tetragonal Ti₂MgON₂ [I4/mmm, tetragonal] was studied in r2SCAN, with the LDA for the positron, where its positron bulk lifetime τ_b equals 120 ps.
cubic CeNaCs₂F₆ [Fm-3m, cubic] (vacancy: Na) was studied in r2SCAN, with the LDA for the positron, where its positron bulk lifetime τ_b equals 192 ps and its positron fraction within 2 Å of the sodium vacancy V_Na equals 68 %.
cubic antiperovskite Mg₃AsN was studied in r2SCAN, with the LDA for the positron, where its positron bulk lifetime τ_b equals 165 ps.
trigonal Bi₁₄Au₁₄Ba₁₃ [P-3, trigonal] was studied in r2SCAN, with the LDA for the positron, where its positron bulk lifetime τ_b equals 340 ps.
Within r2SCAN, with the LDA for the positron, orthorhombic Ru₂CuO₆ [Immm, orthorhombic] is found to have a positron bulk lifetime τ_b of 184 ps.
Within two-component LDA, FeNiP6 [C2/m] is found to have a positron bulk lifetime τ_b of 217 ps.
Re5PtB [Cmcm] was studied in r2SCAN, with the LDA for the positron, where its positron bulk lifetime τ_b equals 95 ps.
hexagonal GaBa₃N₃ [P6₃/m, hexagonal] was studied in two-component LDA, where its positron bulk lifetime τ_b equals 207 ps.
monoclinic VAlLa₂O₆ [C2/m, monoclinic] was studied in r2SCAN, with the LDA for the positron, where its positron bulk lifetime τ_b equals 121 ps.
Fe35Ga2Al7Si26 [R-3] was studied in r2SCAN, with the LDA for the positron, where its positron bulk lifetime τ_b equals 92 ps.
Within r2SCAN, with the LDA for the positron, rhombohedral Zr₁₂Li₂₃N₂₃ [R3, rhombohedral] is found to have a positron bulk lifetime τ_b of 178 ps.
rhombohedral Y₃LaGe₃ [R3c, rhombohedral] was studied in r2SCAN, with the LDA for the positron, where its positron bulk lifetime τ_b equals 193 ps.